First-principles data

[r²SCAN+rVV10] P4/nmm CaHCl(001) on P63/mmc GaSe(0001): work of separation = 0.181 J/m², shortest distance across = 3.51 Å, interface dipole = -0.142 eV
[r²SCAN+rVV10] HoHg (110) [Pm-3m] grown on SrHg (100) [Pm-3m]: work of separation = 1.74 J/m², shortest distance across = 2.83 Å, contact potential = -0.0363 eV
[r²SCAN+rVV10] ZrRu (111) [Pm-3m] grown on Cu (111) [Fm-3m]: work of separation = 3.66 J/m², shortest distance across = 2.40 Å, contact potential = -0.849 eV
[r2SCAN meta-GGA] ZrSi₂O₆ (C2/c, #15): calculated band gap = 5.59 eV
[r²SCAN+rVV10 with HSE06 band edges] FePt (101) [P4/mmm] deposited on BeO₂H₂ (101) [P2₁2₁2₁] (remark: this method failed a lab check: a barrier's change between two metals on one substrate): electron barrier = 2.49 eV, hole barrier = 5.11 eV
[HSE06 with spin–orbit coupling] CdTe/CdSe₀.₁₂₅Te₀.₈₇₅ heterostructure, coherently strained to (001)-oriented CdTe: electron barrier from the first layer into the second = -0.153 eV, hole barrier from the first layer into the second = 0.0283 eV, calculated first layer's gap = 1.27 eV, calculated second layer's gap = 1.14 eV
[r²SCAN+rVV10] Au (111) [Fm-3m] grown on AlP (111)B [F-43m], coincidence cell 2: shortest distance across = 2.52 Å, interface dipole = -0.388 eV
[r²SCAN+rVV10] I4/mmm In(101) on P63/mmc Zr(10-11), fit 4: work of separation = 2.82 J/m², shortest distance across = 3.11 Å, contact potential = 0.0989 eV
[HSE06 with spin–orbit coupling] In₀.₅Al₀.₃₇₅Ga₀.₁₂₅As₀.₆₂₅Sb₀.₃₇₅/In₀.₅Al₀.₃₇₅Ga₀.₁₂₅Sb heterostructure, coherently strained to (001)-oriented AlSb: electron barrier from the first layer into the second = 0.568 eV, hole barrier from the first layer into the second = -0.383 eV, calculated first layer's gap = 0.679 eV, calculated second layer's gap = 0.864 eV
[r²SCAN+rVV10] AlP (110) [F-43m] grown on Rb₂S (110) [Fm-3m], coincidence cell 2: work of separation = 0.604 J/m², shortest distance across = 2.25 Å, interface dipole = 2.47 eV
[r²SCAN+rVV10] P-31m CaSb2O6(11-20) on Fd-3m Si(111), fit 2: work of separation = 3.48 J/m², shortest distance across = 1.62 Å, interface dipole = 0.742 eV
[r²SCAN+rVV10] Si₃N₄ (10-10) [P31c] grown on Ba₃P₁₄ (010) [P2₁/c], coincidence cell 3: work of separation = 1.35 J/m², shortest distance across = 1.75 Å, interface dipole = -1.33 eV